Computed values

Q: What does MACE-MPA-0 (machine-learned potential) give for PuSb in P4/mmm?
A: The relative energy vs. the Pm-3m polymorph is -11.94 meV atom⁻¹.

Task: estimate the RPA@PBEsol result for Ni3Fe in Pmmm (remark: doubtful: it includes the strain energy of another functional's geometry).
Answer: relative energy vs. the Pm-3m polymorph 54.52 meV atom⁻¹